Calculated properties

- low-temperature tetragonal La2NiO4: r2SCAN+U density 6.95 g/cm³, energy above competing phases 10 meV/atom [experimental value: La2NiO4 (Fmmm): density = 7.02 g/cm³ (powder, 298 K, from literature cell parameters, X-ray density)]
- Sn3As4 [R-3m]: PBEsol density 6.64 g/cm³, energy above competing phases 31 meV/atom, states at Fermi level 0.27 per eV per atom